First-principles data

Formula, Symmetry, Theory, Remark, Formation energy [eV/atom]
orthorhombic ordered Hf0.25Zr0.75, Pmm2, DFT (LDA), doubtful: it includes the strain energy of another functional's geometry, 0.01